Calculated properties

r2SCAN run on Al2Rh9Y5B2 (R-3m) finished: volume = 16.2 Å³/atom
r2SCAN run on AlNb2Ti (I4/mmm) finished: volume = 17.2 Å³/atom
PBE run on GdBO2F2 (Cmcm) finished: volume = 13.2 Å³/atom
r2SCAN run on In7Ni8Co (Cm) finished: volume = 15.9 Å³/atom
PBE run on SrScO3 (Pnma) finished: volume = 13.9 Å³/atom
PBE run on Eu3SeF4 (R-3m) finished: volume = 19.8 Å³/atom
r2SCAN run on MnMg3S4 (Cmmm) finished: volume = 17.6 Å³/atom
r2SCAN+rVV10 run on YRhB2O6 (R-3) finished: volume = 10.3 Å³/atom